Computed values

Formula & Space group & Theory & Remark & Result \\
\hline
rhombohedral GaZn$_{3}$Ni$_{3}$ & R$\bar{3}$m, rhombohedral & MACE-MPA-0 (machine-learned potential) & - & single-crystal elastic constant C44 38.28 GPa; Poisson's ratio ν$_{H}$ in the Hill approximation 0.334; longitudinal acoustic velocity (polycrystalline average) 4.804 km/s; S-wave velocity of the polycrystalline material 2.398 km/s; Debye temperature (elastic) 336.5 K \\
hexagonal Cu$_{3}$Rh$_{3}$Ir & P6$_{3}$/m, hexagonal & PET-MAD-S 1.6 (machine-learned potential) & - & single-crystal elastic constant C44 63.83 GPa; Poisson's ratio ν$_{H}$ in the Hill approximation 0.332; longitudinal acoustic velocity (polycrystalline average) 4.984 km/s; S-wave velocity of the polycrystalline material 2.500 km/s; Debye temperature (elastic) 354.8 K \\
PdRuF6 & R-3 & DFT (PBEsol) & - & single-crystal elastic constant C44 37.97 GPa; maximum spin magnetic moment on a single atom 1.047 μ_B; Poisson's ratio ν$_{H}$ in the Hill approximation 0.246; longitudinal acoustic velocity (polycrystalline average) 3.566 km/s; S-wave velocity of the polycrystalline material 2.070 km/s; Debye temperature (elastic) 292.3 K \\
hexagonal AuTi$_{6}$As$_{2}$ & P$\bar{6}$2m, hexagonal & PET-MAD-S 1.6 (machine-learned potential) & - & single-crystal elastic constant C44 82.14 GPa; Poisson's ratio ν$_{H}$ in the Hill approximation 0.289; longitudinal acoustic velocity (polycrystalline average) 5.772 km/s; S-wave velocity of the polycrystalline material 3.144 km/s; Debye temperature (elastic) 409.4 K \\
tetragonal Pd$_{5}$AuPt$_{2}$ & I4/mmm, tetragonal & PET-OMAD-S (machine-learned potential) & - & single-crystal elastic constant C44 73.04 GPa; maximum zone-centre vibrational frequency of the computational cell 227.8 cm^-1; Poisson's ratio ν$_{H}$ in the Hill approximation 0.393; longitudinal acoustic velocity (polycrystalline average) 4.156 km/s; S-wave velocity of the polycrystalline material 1.744 km/s; Debye temperature (elastic) 238.6 K \\
tetragonal ZnCdS$_{2}$ & I$\bar{4}$2d, tetragonal & r2SCAN meta-GGA & - & single-crystal elastic constant C44 36.53 GPa; Poisson's ratio ν$_{H}$ in the Hill approximation 0.339; longitudinal acoustic velocity (polycrystalline average) 4.780 km/s; S-wave velocity of the polycrystalline material 2.359 km/s; Debye temperature (elastic) 280.7 K \\
tetragonal Ni$_{2}$VSi$_{3}$ & P$\bar{4}$m2, tetragonal & PET-OMat-S (machine-learned potential) & - & single-crystal elastic constant C44 71.97 GPa; Poisson's ratio ν$_{H}$ in the Hill approximation 0.318 \\
tetragonal Zn$_{6}$NiMn & P4/mmm, tetragonal & PET-OMat-S (machine-learned potential) & - & single-crystal elastic constant C44 68.78 GPa; Poisson's ratio ν$_{H}$ in the Hill approximation 0.196; longitudinal acoustic velocity (polycrystalline average) 3.805 km/s; S-wave velocity of the polycrystalline material 2.339 km/s; Debye temperature (elastic) 324.4 K \\
RuNiCuAl2 & I4mm & PET-OMat-S (machine-learned potential) & - & single-crystal elastic constant C44 96.72 GPa; Poisson's ratio ν$_{H}$ in the Hill approximation 0.310; longitudinal acoustic velocity (polycrystalline average) 5.950 km/s; S-wave velocity of the polycrystalline material 3.123 km/s; Debye temperature (elastic) 445.3 K \\
hexagonal Ni$_{5}$Cr & P$\bar{6}$2m, hexagonal & MEAM (force field) & - & single-crystal elastic constant C44 62.74 GPa; Poisson's ratio ν$_{H}$ in the Hill approximation 0.311; longitudinal acoustic velocity (polycrystalline average) 5.821 km/s; S-wave velocity of the polycrystalline material 3.050 km/s; Debye temperature (elastic) 455.8 K \\
RbCdSbBr6 & P312 & r2SCAN meta-GGA & - & single-crystal elastic constant C44 5.85 GPa; Poisson's ratio ν$_{H}$ in the Hill approximation 0.332; longitudinal acoustic velocity (polycrystalline average) 2.218 km/s; S-wave velocity of the polycrystalline material 1.111 km/s; Debye temperature (elastic) 110.2 K \\
tetragonal GaAuTe$_{2}$ & I$\bar{4}$2d, tetragonal & DFT-LDA & - & single-crystal elastic constant C44 25.62 GPa; maximum zone-centre vibrational frequency of the computational cell 209.9 cm^-1; Poisson's ratio ν$_{H}$ in the Hill approximation 0.360; longitudinal acoustic velocity (polycrystalline average) 3.406 km/s; S-wave velocity of the polycrystalline material 1.591 km/s; Debye temperature (elastic) 173.3 K \\
rhombohedral Mo$_{6}$Ta & R$\bar{3}$, rhombohedral & PET-OMat-S (machine-learned potential) & - & single-crystal elastic constant C44 117.2 GPa; Poisson's ratio ν$_{H}$ in the Hill approximation 0.314; longitudinal acoustic velocity (polycrystalline average) 5.829 km/s; S-wave velocity of the polycrystalline material 3.036 km/s; Debye temperature (elastic) 400.5 K \\
tetragonal ZnNi$_{5}$Sc$_{4}$ & P4/mmm, tetragonal & PET-OMat-S (machine-learned potential) & - & single-crystal elastic constant C44 52.43 GPa; Poisson's ratio ν$_{H}$ in the Hill approximation 0.323; longitudinal acoustic velocity (polycrystalline average) 5.340 km/s; S-wave velocity of the polycrystalline material 2.731 km/s; Debye temperature (elastic) 368.8 K \\
hexagonal GaInS$_{2}$ & P6$_{3}$mc, hexagonal & PET-OMAD-S+D3(BJ) (machine-learned potential) & - & single-crystal elastic constant C44 13.88 GPa; Poisson's ratio ν$_{H}$ in the Hill approximation 0.275 \\
TiCu8 & I4/mmm & PET-OMat-S (machine-learned potential) & - & single-crystal elastic constant C44 68.89 GPa; Poisson's ratio ν$_{H}$ in the Hill approximation 0.370; longitudinal acoustic velocity (polycrystalline average) 4.804 km/s; S-wave velocity of the polycrystalline material 2.180 km/s; Debye temperature (elastic) 316.4 K \\
rhombohedral BaSbO$_{3}$ & R$\bar{3}$, rhombohedral & SevenNet-0 (machine-learned potential) & - & single-crystal elastic constant C44 54.32 GPa; maximum zone-centre vibrational frequency of the computational cell 417.3 cm^-1; Poisson's ratio ν$_{H}$ in the Hill approximation 0.329; longitudinal acoustic velocity (polycrystalline average) 5.470 km/s; S-wave velocity of the polycrystalline material 2.763 km/s; Debye temperature (elastic) 368.2 K \\
tetragonal ZnAu$_{2}$MgBa & I$\bar{4}$m2, tetragonal & PET-OMAD-S (machine-learned potential) & - & single-crystal elastic constant C44 24.40 GPa; Poisson's ratio ν$_{H}$ in the Hill approximation 0.357; longitudinal acoustic velocity (polycrystalline average) 3.009 km/s; S-wave velocity of the polycrystalline material 1.419 km/s; Debye temperature (elastic) 167.0 K \\
BaReF6 & R-3m & SevenNet-0 (machine-learned potential) & - & single-crystal elastic constant C44 12.80 GPa; Poisson's ratio ν$_{H}$ in the Hill approximation 0.393; longitudinal acoustic velocity (polycrystalline average) 3.278 km/s; S-wave velocity of the polycrystalline material 1.374 km/s; Debye temperature (elastic) 185.6 K \\
trigonal IrNaRb$_{2}$Br$_{6}$ & P$\bar{3}$m1, trigonal & PET-OMAD-S+D3(BJ) (machine-learned potential) & - & single-crystal elastic constant C44 0.86 GPa; Poisson's ratio ν$_{H}$ in the Hill approximation 0.339; longitudinal acoustic velocity (polycrystalline average) 1.961 km/s; S-wave velocity of the polycrystalline material 0.967 km/s; Debye temperature (elastic) 104.8 K \\
tetragonal Cu$_{2}$AgPt & P4/mmm, tetragonal & EAM (force field) & doubtful: it relaxed to a cell whose proportions differ from the given one's by over 8% & single-crystal elastic constant C44 67.97 GPa; Poisson's ratio ν$_{H}$ in the Hill approximation 0.338; longitudinal acoustic velocity (polycrystalline average) 3.889 km/s; S-wave velocity of the polycrystalline material 1.923 km/s; Debye temperature (elastic) 268.1 K \\
rhombohedral BiInTe$_{2}$ & R3m, rhombohedral & DFT (PBEsol) & - & single-crystal elastic constant C44 21.05 GPa; Poisson's ratio ν$_{H}$ in the Hill approximation 0.289; longitudinal acoustic velocity (polycrystalline average) 2.673 km/s; S-wave velocity of the polycrystalline material 1.457 km/s; Debye temperature (elastic) 150.7 K \\
tetragonal Bi$_{2}$Mg$_{2}$NaRb & P4mm, tetragonal & GAM & - & single-crystal elastic constant C44 1.99 GPa; Poisson's ratio ν$_{H}$ in the Hill approximation 0.314; longitudinal acoustic velocity (polycrystalline average) 2.272 km/s; S-wave velocity of the polycrystalline material 1.182 km/s; Debye temperature (elastic) 118.2 K \\
tetragonal Au$_{4}$PdCa$_{5}$ & P4/mmm, tetragonal & DFT (PBEsol) & - & single-crystal elastic constant C44 30.20 GPa; Poisson's ratio ν$_{H}$ in the Hill approximation 0.316; longitudinal acoustic velocity (polycrystalline average) 3.361 km/s; S-wave velocity of the polycrystalline material 1.745 km/s; Debye temperature (elastic) 206.5 K \\